DFT results

Ba₄PdIn₃ (Pmm2) by r2SCAN meta-GGA => Bader partial charge averaged over Ba sites 1.13 e, Bader partial charge averaged over Pd sites -1.34 e, Bader partial charge averaged over In sites -1.06 e
SmMn6Sn6 (P6/mmm) by r2SCAN meta-GGA => second-order elastic constant C11 115 GPa, second-order elastic constant C12 26.9 GPa, second-order elastic constant C13 32.8 GPa, second-order elastic constant C33 153 GPa, second-order elastic constant C44 48.3 GPa
Pt₃Zn₅ (Cmmm) by r2SCAN meta-GGA => perceptual lightness L* 79, CIELAB a* 3, b* 8, CIELAB chroma 9
Au₆ZnGe (I4/mmm) by r2SCAN meta-GGA => DOS at E_F with SOC 0.31 per eV per atom